First-principles data

## La2Rh4Zn5In in Cmmm
HSEsol results
DOS near EF (about ±0.4 eV): 0.395 states/eV per atom

## Ta3P5 in Cmcm
DFT-PBEsol results
remark: doubtful: this method may have relaxed the cell to another structure than the given one
DOS near EF (about ±0.4 eV): 0.427 states/eV per atom

## La4Pt2SiGe5 in Fmm2
DFT-HSE06 results
DOS near EF (about ±0.4 eV): 0.354 states/eV per atom
enthalpy of mixing ΔH_mix from the Pmm2 end members La2PtGe3 and La2PtSi3: 0.790 meV atom⁻¹

## CrMo2Co6Zn3 in Cmmm
DFT-PBEsol results
DOS near EF (about ±0.4 eV): 0.913 states/eV per atom
Voigt–Reuss–Hill shear modulus: 107.8 GPa
Young's modulus (Voigt–Reuss–Hill average): 278.9 GPa
Poisson's ratio (Voigt–Reuss–Hill average): 0.293
aggregate compressional wave velocity VP: 6.238 km s⁻¹
aggregate shear-wave velocity VS: 3.374 km s⁻¹

## Ti2MoRuN2 in Imm2
TPSS results
DOS near EF (about ±0.4 eV): 0.615 states/eV per atom

## Ta3Nb3C4 in Amm2
DFT-PBEsol results
DOS near EF (about ±0.4 eV): 0.425 states/eV per atom
Voigt–Reuss–Hill shear modulus: 157.0 GPa
Young's modulus (Voigt–Reuss–Hill average): 399.1 GPa
highest Γ-point phonon frequency of the simulation cell: 560.9 cm⁻¹
enthalpy of mixing ΔH_mix from the P4/mbm end members Nb3C2 and Ta3C2: -1.761 meV atom⁻¹
Poisson's ratio (Voigt–Reuss–Hill average): 0.271

## Mg2HgO3 in P4/nmm
DFT-HSE06 results
DOS near EF (about ±0.4 eV): 0.038 states/eV per atom

## Ru2N in Pnnm, lattice parameters set to Ru2C values
r2SCAN+SOC results
DOS near EF (about ±0.4 eV): 0.850 states/eV per atom

## Cu2VS4 in P-42m
DFT-r2SCAN results
DOS near EF (about ±0.4 eV): 0.624 states/eV per atom

## MoWRh6 in P-6m2
DFT (LDA) results
DOS near EF (about ±0.4 eV): 0.739 states/eV per atom
enthalpy of mixing ΔH_mix from the P63/mmc end members WRh3 and MoRh3: -0.555 meV atom⁻¹

## Ta2NbSi3C6 in P3m1
optB86b-vdW results
DOS near EF (about ±0.4 eV): 0.373 states/eV per atom

## Ge3Bi2Se2Te4 in R3m
optPBE-vdW results
DOS near EF (about ±0.4 eV): 0.252 states/eV per atom

## AgAlTeSe in Pm
PBEsol+D3(BJ) results
DOS near EF (about ±0.4 eV): 0.087 states/eV per atom

## NbMo2W in P4/mmm
WC results
DOS near EF (about ±0.4 eV): 0.500 states/eV per atom
highest Γ-point phonon frequency of the simulation cell: 279.7 cm⁻¹

## MgGaP in P4/nmm
DFT-HSE06 results
DOS near EF (about ±0.4 eV): 0.268 states/eV per atom

## NiPt2Au9 in C2/m
DFT-r2SCAN results
DOS near EF (about ±0.4 eV): 0.503 states/eV per atom

## Ba3MgAg2 in P4/mmm
HISS results
DOS near EF (about ±0.4 eV): 0.818 states/eV per atom

## NbRhNi4 in F-43m
MS1 results
DOS near EF (about ±0.4 eV): 0.972 states/eV per atom

## Zr2Zn in C2/m
DFT-r2SCAN results
DOS near EF (about ±0.4 eV): 0.838 states/eV per atom
highest Γ-point phonon frequency of the simulation cell: 204.7 cm⁻¹

## Ga4Al3N5AsP in Cm
DFT-HSE06 results
DOS near EF (about ±0.4 eV): 0.038 states/eV per atom

## Zr2WMo3N6 in P312
DFT-HSE06 results
DOS near EF (about ±0.4 eV): 0.242 states/eV per atom

## Ba2BeAs2 in Cmc2_1
r2SCAN+SOC results
DOS near EF (about ±0.4 eV): 0.109 states/eV per atom

## MoIr in P4/mmm
DFT-HSE06 results
DOS near EF (about ±0.4 eV): 0.400 states/eV per atom

## MgMo2O4 in Fd-3m, P = 3 GPa
WC results
DOS near EF (about ±0.4 eV): 0.469 states/eV per atom